Simulation summary

Compound, Space group, Theory, Modulus of elasticity in shear [GPa], Tensile modulus [GPa]
Ba2(BO3)I, "P-3m1, #164", r2SCAN+rVV10, 21, 53